Q: What does r²SCAN+rVV10 give for Cs2AgNpI6 (space group P-3m1)?
A: The magnetization is 0.11 T.

Experiment gives YbNi5 (P6/mmm) a saturation moment per atom of 0.6 μB (CaCu5 type, along c, saturation moment per rare earth ion, Ni non-magnetic).
Q: What does r2SCAN give for YbNi5 (space group P6/mmm)?
A: The magnetization is 0.41 T and the Fermi-level spin polarization is -79 %.

Task: estimate the r2SCAN result for SrOsO3 (space group Pnma, orthorhombic).
Answer: magnetization 0.38 T and Fermi-level spin polarization -90 %

Q: What does r2SCAN give for PtAlRhO6 (space group P-31c, trigonal)?
A: The magnetization is 0.26 T and the Fermi-level spin polarization is -90 %.

Task: estimate the r2SCAN result for YTi4Ir5 (space group P4/mmm, tetragonal).
Answer: magnetization 0.025 T and Fermi-level spin polarization 3 %

Task: estimate the r2SCAN result for NiScPa2S5 (space group Cmc21, orthorhombic).
Answer: magnetization 0.020 T and Fermi-level spin polarization 16 %

Q: What does r²SCAN+U give for ordered CeI0.5Cl2.5 (space group Pm, monoclinic)?
A: The magnetization is 0.10 T.

Q: What does r2SCAN give for CoNiPdPt (space group I-4m2, tetragonal)?
A: The magnetization is 0.85 T and the Fermi-level spin polarization is -69 %.

Task: estimate the r2SCAN result for Hf2MnPd9 (space group P4/mmm, tetragonal).
Answer: magnetization 0.28 T and Fermi-level spin polarization -10 %

Q: What does r2SCAN give for VNi6Pt5 (space group Immm, orthorhombic)?
A: The magnetization is 0.27 T and the Fermi-level spin polarization is -53 %.

Task: estimate the r²SCAN+U result for Sr3CoRhO6 (space group C2/c).
Answer: magnetization 0.32 T

Q: What does r²SCAN+rVV10 give for C14H18Cl2CrN2 (space group P-1, triclinic)?
A: The magnetization is 0.13 T.